baddeleyite (zirconia), strontium at the zirconium position (SrZr), net spin 0 μB at charge 0 and 1 μB at charge -1, in a metastable form at charge 0; HSE (remark: one charge is never the lowest (negative U); the carrier changes its orbital on the way; the host also self-traps holes; from an extrapolated curve; such barriers missed their lab check, and real ones can be far lower); Marcus capture barrier (hole capture at charge -1) 0.27 eV
amorphous In-Ga-Zn oxide (In:Ga:Zn = 2:1:3), Zn atom (bonded to 4 O; 3.42 Å from the defect) at an O vacancy (charge 0; the missing O was bonded to 2 In and 2 Zn; nearest metals In at 1.6 Å, Zn at 1.8 Å, In at 2.3 Å, Zn at 2.5 Å and Zn at 3.4 Å); LAK on r²SCAN geometries (remark: such values missed their lab check; a learned potential made the glass); quadrupole coupling C_Q of ⁶⁷Zn 18.9 MHz
fluorinated bixbyite Y2O3(111), with 3.1 bridging F per nm², O atom (in ClMoO2; bonded to Mo) of reacted MoO2Cl2 (split into ClMoO2 (on O and Y) and Cl (on Y)), coverage 0.52 per nm²; r²SCAN on r²SCAN+rVV10 geometries (remark: other products may be lower); Bader charge of O (ground state) -0.80 e
reaction Mo(CH2CHCH2)Cp(CO)2* → Mo(CH2CHCH2)Cp(CO)* + CO* on Mo(110) precovered with 4.6 O per nm², 1.75 nm² cell; harmonic transition-state theory on optB88-vdW//rev-vdW-DF2 (remark: the same calculation in rev-vdW-DF2 missed its lab check on clean surfaces' barriers; may be too fast, as any rise to the separated fragments isn't counted); log10 of the forward rate constant in s⁻¹ (200 °C) 8.9; log10 of the forward rate constant in s⁻¹ (300 °C) 9.6; log10 of the forward rate constant in s⁻¹ (400 °C) 10.1
adsorbate-free Rh (111) facet, O atom (in C5H7CuO2; bonded to C and Cu; one of 2 alike) of the adsorbed product of the step Cu(acac)2 → Cu(acac)* + acac*, coverage 1.01 per nm²; PBEsol ΔSCF on r²SCAN+rVV10 geometries (remark: not checked against measurements; the product may have lower forms); core-level O 1s binding-energy shift (relative to O bonded to 2 H in gaseous H2O, after adding the adsorbate-free surface's work function) -3.66 eV
diamond-cubic germanium in Fd$\bar{3}$m, cubic, cadmium at a substitutional site (CdGe), in its lowest form at each charge; HSE; transition level above the valence band top at a hydrostatic volume change of -1.5% (-1/-2) 0.267 eV; transition level above the valence band top at a hydrostatic volume change of +1.5% (-1/-2) 0.248 eV; transition level above the valence band top at -2% biaxial strain in the (001) plane in the most favourable orientation (-1/-2) 0.239 eV; transition level above the valence band top at +2% biaxial strain in the (001) plane in the most favourable orientation (-1/-2) 0.133 eV; transition level above the valence band top at -1% strain under uniaxial stress along [110] in the most favourable orientation (-1/-2) 0.240 eV; transition level above the valence band top at +1% strain under uniaxial stress along [110] in the most favourable orientation (-1/-2) 0.233 eV
tetragonal TiAlN$_{2}$ in I4$_{1}$/amd, tetragonal, Ar at a vacancy trap on the Al sublattice, Ar next to 6 N and 3 Ti and 5 Al, one Ti atom moved from its own site to a site of Al; r²SCAN; Bader charge of Ar -0.13 e; Bader volume of Ar 13.0 Å³
a-In–Ga–Zn–O with cation ratio In:Ga:Zn = 4:1:1, O atom (bonded to 2 In and 1 Ga; 2.74 Å from the defect) at an O vacancy holding one H (charge -1; as H on metal; the missing O was bonded to 2 In, 1 Ga and 1 Zn; nearest metals Zn at 2.0 Å, In at 2.2 Å, In at 2.3 Å, Ga at 2.5 Å and Ga at 3.3 Å); r²SCAN (remark: such values missed their lab check; a learned potential made the glass; it may ionize in a larger cell; metals trap two of the electrons, and in HSE06 such forms are almost never as stable as charge +1); quadrupole coupling C_Q of ¹⁷O 4.78 MHz; field-gradient asymmetry η 0.26
diamond cubic silicon in Fd$\bar{3}$m, cubic, arsenic at a substitutional site next to sulfur at a substitutional site (AsSi–SSi), charge 0, spin 1/2, about Cs symmetry, nucleus: Si with 4 Si at 2.36 to 2.37 Å, 5.88 Å from the atom with the most spin, mean of 2 alike; DD-PBE0 on HSE06 geometries (remark: the cell is far too small for this state; the isotropic part lacks core polarization); isotropic ²⁹Si hyperfine coupling a -19.5 MHz; axial ²⁹Si hyperfine coupling b (A∥ = a + 2b) -0.46 MHz
α-Al2O3 in R-3c, Be on Al's site, net spin 1 μB at charge 0 and 0 μB at charge -1; DD-r²SCAN; transition level above valence band (0/-1) 2.26 eV; transition level below conduction band (0/-1) 7.88 eV
a-SiO$_{2}$ with 4.1 F atoms/nm², etch step (*O)SiF3 + NF3(g) → *ONF2 + SiF4(g) (NF3 breaking the last Si-O back bond; once the site has reacted with 1 HF), at the Si that starts bonded to F at 1.56, F at 1.57, F at 1.57 and O at 1.61 Å, whose 1.61 Å bond breaks, 1.45 nm² cell; transition-state theory on HSE06-D3(BJ)//r²SCAN+rVV10 (remark: r2SCAN+rVV10 missed its lab check on barriers; a lower path may exist; one patch of a glass that a learned potential made; one site of one small amorphous model; the surface is metastable, as it has a lower form); log10 of the rate of crossing the barrier in s⁻¹ (from the gas at 1 Torr, per free site, 25 °C) -38.9; log10 of the rate of crossing the barrier in s⁻¹ (from the gas at 1 Torr, per free site, 250 °C) -21.5; log10 of the rate of crossing the barrier in s⁻¹ (from the gas at 1 Torr, per free site, 600 °C) -12.1; log10 of the rate constant of crossing the barrier in s⁻¹ (from the adsorbed state, 25 °C) -30.1
a-In–Ga–Zn–O with cation ratio In:Ga:Zn = 5:1:6, In atom (bonded to 6 O; 3.77 Å from the defect) at an O vacancy (charge 0; the missing O was bonded to 1 In and 3 Zn; nearest metals In at 1.8 Å, Zn at 1.9 Å, Zn at 2.1 Å, Zn at 2.7 Å and Zn at 3.7 Å); LAK on r²SCAN geometries (remark: such values missed their lab check, which had only other elements; a learned potential made the glass); quadrupole coupling C_Q of ¹¹⁵In -201 MHz